DFT results

At the WC level, the (11-20) surface plane of Ni1 Ru1 [R-3m, rhombohedral] (7.9 Å film) shows a density of states within about 0.2 eV of the Fermi level of 1.843 states/eV per atom.

According to r2SCAN+rVV10, a sheet of Mo3ReS8 [Cm] (1 layer) has a density of states within about 0.2 eV of the Fermi level of 0.259 states/eV per atom.

At the DFT-PBEsol level, Al3 Co1 Cu1 Ni1 [Amm2, orthorhombic] shows a density of states within about 0.2 eV of the Fermi level of 0.441 states/eV per atom.

At the DFT (LDA) level, the (001) surface plane of Al1 As3 Sc2 [Immm, orthorhombic] (5.7 Å film) shows a density of states within about 0.2 eV of the Fermi level of 0.554 states/eV per atom.